r2SCAN+rVV10 gives a gain peak (mostly the N-C stretch of CH2 bonded to C and N) in the infrared difference spectrum (after less before, reacting groups only, field normal to the surface, 20 cm-1 line width) of the step Si-H* + Hf(NEtMe)4 → Si-NEtMe* + HfH(NEtMe)3 on Si(100)-(2×1), with one H on each dimer atom (1.2 nm² cell) (remark: the product may have lower forms) a wave number (harmonic) of 1179 cm^-1.
r2SCAN+rVV10 gives the band of the antisymmetric deformation of CH3 bonded to N (4 modes per cell) at the reacting site before the step O-H* + O-SiMe2(NMe2)* → (O)2SiMe2* + HNMe2 (earlier: SiMe2(NMe2)2 binds at O-H and loses NMe2 as HNMe2) on amorphous SiO2 surface model (OH coverage = 4.1 nm⁻²) (1.5 nm² cell) (remark: such values missed their lab check in r2SCAN+rVV10; one small patch, and a learned potential made the glass) an intensity-weighted ⟨ν̃_harm⟩ of 1494 cm^-1 and a harmonic frequency ω of the deuterated analog (D for H) of 1072 cm^-1.
DFT (PBEsol) gives the band of the less bonded N-H stretch of hydrogen-bonded NH2 bonded to Si (one mode per cell) at the reacting site after the step N-H* + Hf(NMe2)4 → N-Hf(NMe2)3* + HNMe2 on (0001) surface of β-Si3N4 bearing 6.0 NH2 and 6.0 NH per square nanometer (1.5 nm² cell) (remark: such values missed their lab check in r2SCAN+rVV10; the product may have lower forms) a wave number (harmonic) of 3455 cm^-1.